the second transition state in the aqueous cleavage of the Ga-O bond of Ga(OH)2(H2O)-OZn(OH)(H2O)2 (a cluster model of an oxide of In, Ga, Zn or Sn, such as IGZO or ITO) by HF (3 further explicit waters, etchant at 1 mol/L, a path on which the metal first binds the new group; at this point: Ga-O breaks) was studied in B3LYP-D4/C-PCM, where its Ga-O distance (bond to the leaving group) equals 2.821 Å and its magnitude of the imaginary frequency equals 86 cm-1. the intermediate formed during Ga–O scission of the Ga2O3 model cluster Ga(OH)2(H2O)-OGa(OH)2(H2O) by aqueous H2SO4 (3 further explicit waters, etchant at 1 mol/L, its parts already together, a path on which the metal first binds the new group; at this point: with the bond whole and a new group other than water on the metal) was studied in B3LYP-D4/C-PCM, where its Ga-O distance (bond to the leaving group) equals 1.910 Å.